MACE-MPA-0 (machine-learned potential) gives Ti2Pt2SSe7 [P3m1] (remark: doubtful: it includes the strain energy of another functional's geometry) a heat of formation of -0.73 eV atom⁻¹.
PET-OMat-S (machine-learned potential) predicts that a sheet of ordered InTa0.5Nb0.5P2I2 has a heat of formation of -0.22 eV atom⁻¹.
r²SCAN+rVV10 gives B2NAs [P-6m2] a heat of formation of 0.63 eV atom⁻¹.
MACE-MPA-0 (machine-learned potential) gives MgLiP [Pnma] a heat of formation of -0.68 eV atom⁻¹.
PBEsol predicts that WO3 [Cmcm] has a heat of formation of -2.21 eV atom⁻¹. As measured, WO3 (P21/c) has a formation enthalpy of -842.91 kJ/mol (single crystal, 298.15 K, bomb calorimetry).
LDA gives PbSnTi2O6 [P4/mmm] a heat of formation of -2.72 eV atom⁻¹.
PBEsol predicts that Al2B3As5 [R3m] has a heat of formation of 0.04 eV atom⁻¹.
PBE+D3(BJ) gives WReS2Te2 [P-6m2] a heat of formation of -0.33 eV atom⁻¹.
SevenNet-0 (machine-learned potential) predicts that AuSb2 [Fm-3m] has a heat of formation of 0.01 eV atom⁻¹. In experiments on AuSb2 (Pa-3), the formation enthalpy is -19.5 kJ/mol (298 K).
PBEsol gives MnNiSb6 [C2/m] a heat of formation of -0.10 eV atom⁻¹.
r2SCAN gives Cd3B2Sn3C2 [P-6m2] (remark: doubtful: it includes the strain energy of another functional's geometry) a heat of formation of 0.93 eV atom⁻¹.
PBEsol predicts that Cs2ZrF6 [P-3m1] (remark: doubtful) has a heat of formation of -3.44 eV atom⁻¹.
PET-OMat-S (machine-learned potential) gives PdNi3SiGe3 [Pm] a heat of formation of -0.35 eV atom⁻¹.
PBEsol gives Hf2MoVO8 [Cmm2] a heat of formation of -2.86 eV atom⁻¹.
rev-vdW-DF2 predicts that PtMoSe4 [P2/m] has a heat of formation of -0.26 eV atom⁻¹.
LDA gives VTaSi2 [Pmmm] a heat of formation of -0.30 eV atom⁻¹.